With PBEsol on r²SCAN geometries, we obtain for substitutional iridium on an tungsten site in a-Ru46W28N26 (mean over sites) (remark: not checked against measurements; a learned potential made the glass; only 2 sites gave a value; sites were chosen for an easy hop of the host's atom) a defect-pair binding energy with a neighbouring V_W (positive: attractive, negative: repulsive) of 0.07 eV. Calculations on substitutional iridium on an tungsten site in a-Ta40W35Si25 (mean over sites) with r2SCAN (remark: not checked against measurements; a learned potential made the glass; only 2 sites gave a value; sites were chosen for an easy hop of the host's atom) yield a defect-pair binding energy with a neighbouring V_W (positive: attractive, negative: repulsive) of 0.23 eV, an activation barrier for a jump into an adjacent vacant W site of 1.34 eV and an excess activation energy of vacancy-mediated hopping over W's own (hop barrier difference less vacancy binding) of -0.44 eV. Calculations on substitutional sodium on an tungsten site in a-W4N (mean over sites) with RPBE on r²SCAN geometries (remark: not checked against measurements; a learned potential made the glass; some hops differ from the host atom's; only 1 site gave a value; sites were chosen for an easy hop of the host's atom) yield a defect-pair binding energy with a neighbouring V_W (positive: attractive, negative: repulsive) of 1.58 eV. Calculations on substitutional ruthenium on an tungsten site in a-Ta40W35Si25 (mean over sites) with PBEsol on r²SCAN geometries (remark: not checked against measurements; a learned potential made the glass; only 2 sites gave a value; sites were chosen for an easy hop of the host's atom) yield a defect-pair binding energy with a neighbouring V_W (positive: attractive, negative: repulsive) of 0.15 eV, an activation barrier for a jump into an adjacent vacant W site of 1.28 eV and an excess activation energy of vacancy-mediated hopping over W's own (hop barrier difference less vacancy binding) of -0.36 eV.